formula, case, functional, effective coordination number of tantalum, mean interatomic distance from Ta to its bonded neighbors [angstrom], effective coordination number of zirconium, mean interatomic distance from Zr to its bonded neighbors [angstrom], effective coordination number of magnesium, mean interatomic distance from Mg to its bonded neighbors [angstrom]
polar orthorhombic (Pca21) ZrO2 with Mg on 6.25% of the cation sites and Ta on 12.5% of the cation sites, "stress-free, one quasi-random Zr26Ta4Mg2O64 cell", r2SCAN+rVV10, 6.5, 2.040, 6.6, 2.139, 6.2, 2.150